DFT results

PBE gives cobalt [No. 164] a net magnetic moment μ of 1.63 μB/atom. As measured, Co (phase not stated) has a saturation moment per atom of 1.72 μB (at absolute zero). r2SCAN+U gives UMn₂O₆ [No. 149] a formation energy of -2.44 eV/atom.